First-principles data

PBE predicts that CoFeNb8Si2 (space group P422) has a density of states within about 0.4 eV of the Fermi level of 0.988 states/eV per atom and an energy of mixing from Nb4FeSi and Nb4CoSi in the P4/mcc structure of -1.394 meV/atom.

PBEsol gives a neutral Al monovacancy (V_Al) (next to 6 Al, 3 Nb and 3 Ti) in AlC2Nb2Ti (space group P3m1) (48-atom simulation cell) a density of states within about 0.4 eV of the Fermi level of 0.435 states/eV per atom.